Calculated properties

Formula  Symmetry  Functional  Result
Al2 Ca1 Pb2  P-3m1  DFT (PBEsol)  computed band gap 0.00 eV
Hf1 O9 Pb3 Ti2  Cm  DFT (r2SCAN)  hole mass (harmonic mean over directions) 0.577 m_e; shear modulus (Hill average) 43.82 GPa; Young's modulus (Hill average) 114.5 GPa; Poisson's ratio (Hill average) 0.306; longitudinal speed of sound in a polycrystal 4.252 km/s